DFT results

tetragonal YCo<sub>2</sub> (I4<sub>1</sub>/amd, no. 141)
functional: r2SCAN
density: 6.58 g/cm³
cohesive energy: 4.58 eV/atom
states at Fermi level: 0.734 per eV per atom